Simulation summary

| Crystal | Symmetry | Functional | Remark | ΔE_mix vs. Immm La3Mn4Sn4 and Immm Y3Mn4Sn4 [meV/atom] |
|---|---|---|---|---|
| LaY2Mn4Sn4 | Immm | HSEsol | doubtful: it includes the strain energy of another functional's geometry | -13.61 |